DFT results

MoOCl4 + Si2H6 → MoO(SiH3)Cl3 + SiH3Cl (silylation, gas phase) by PW6B95-D3(BJ) on a saddle from the learned potential OrbMol-v2 (remark: not checked against measurements; DFT didn't confirm this saddle) => relative electronic energy ΔE of the singlet TS (separated reactants as zero) 138.9 kJ mol⁻¹
gas-phase oxidative addition RhCp + H2 → RhH2Cp by PBE0-D3(BJ) on a saddle from the learned potential OrbMol-v2 (remark: not checked against measurements; DFT didn't confirm this saddle) => transition-state electronic energy relative to the separated reactants (triplet path, step 1 of 2) -2.4 kJ/mol, transition-state electronic energy relative to the separated reactants (triplet path, step 2 of 2) -58.7 kJ/mol
gas-phase reaction RuO4 + Si(NH2)(OSiH3)3 → RuO3(OSi(OSiH3)3)(NH2), second reactant: a molecular model of an amino group on oxide; surface modeled: silicon oxynitride by PBE0-D3(BJ) on a saddle from the learned potential OrbMol-v2 (remark: not checked against measurements; DFT didn't confirm this saddle) => electronic energy of the transition state for step 1 of 2 on the singlet pathway relative to the separated reactants 14.6 kJ mol⁻¹
gas-phase abstraction from SiH3N(CH3)2 by atomic chlorine to form SiH2N(CH3)2 and HCl by PBE0-D3(BJ) on a saddle from the learned potential OrbMol-v2 (remark: not checked against measurements; DFT didn't confirm this saddle) => relative electronic energy of the doublet TS (separated reactants = 0) -9.5 kJ mol⁻¹
gas-phase proton-transfer reaction IrH(CO)4 + HCl → IrCl(CO)4 + H2 by PBE0-D3(BJ) on a saddle from the learned potential OrbMol-v2 (remark: not checked against measurements; DFT didn't confirm this saddle) => relative electronic energy ΔE of the singlet TS (separated reactants as zero) 157.1 kJ mol⁻¹
bimolecular gas-phase insertion step SiCl2 + ZrF4 → Zr(SiCl2F)F3 by r2SCAN-D4 on a saddle from the learned potential OrbMol-v2 (remark: not checked against measurements; DFT didn't confirm this saddle) => electronic energy of the transition state for step 2 of 2 on the singlet pathway relative to the separated reactants -57.1 kJ mol⁻¹
gas-phase abstraction reaction of SiH2Cl2 with OH to give SiHCl2 and H2O by PBE0-D3(BJ) on a saddle from the learned potential OrbMol-v2 (remark: not checked against measurements; DFT didn't confirm this saddle) => relative electronic energy of the doublet TS (separated reactants = 0) -10.6 kJ mol⁻¹
the gas-phase protolysis RhCp(CO)2 + HCl → RhCl(CO)2 + CpH by PBE0-D3(BJ) on a saddle from the learned potential OrbMol-v2 (remark: not checked against measurements; DFT didn't confirm this saddle) => relative electronic energy ΔE of the singlet TS (separated reactants as zero) 68.9 kJ mol⁻¹
gas-phase abstraction Pt(MeCp)(CH3)3 + Cl → Pt(MeCp)(CH2)(CH3)2 + HCl by PW6B95-D3(BJ) on a saddle from the learned potential OrbMol-v2 (remark: not checked against measurements; DFT didn't confirm this saddle) => relative electronic energy of the doublet TS (separated reactants = 0) -49.3 kJ mol⁻¹
gas-phase abstraction Ir(MeCp)(chd) + Cl → Ir(cyclo[C(CH2)CHCHCHCH])(chd) + HCl, chd: 1,3-cyclohexadiene by PW6B95-D3(BJ) on a saddle from the learned potential OrbMol-v2 (remark: not checked against measurements; DFT didn't confirm this saddle) => relative electronic energy of the doublet TS (separated reactants = 0) -53.6 kJ mol⁻¹
gas-phase reaction NH3 + Si(OH)3(Si(OH)3) → SiH(OH)3 + Si(OH)3(NH2), second reactant: a molecular model of an oxygen vacancy, which is an Si-Si bond; surface modeled: silica by r2SCAN-D4 on a saddle from the learned potential OrbMol-v2 (remark: not checked against measurements; DFT didn't confirm this saddle) => electronic energy of the transition state for step 2 of 2 on the singlet pathway relative to the separated reactants 43.5 kJ mol⁻¹
the gas-phase silylation In(CH3)3 + Si2H6 → In(SiH3)(CH3)2 + SiH3CH3 by r2SCAN-D4 on a saddle from the learned potential OrbMol-v2 (remark: not checked against measurements; DFT didn't confirm this saddle) => relative electronic energy ΔE of the singlet TS (separated reactants as zero) 120.3 kJ mol⁻¹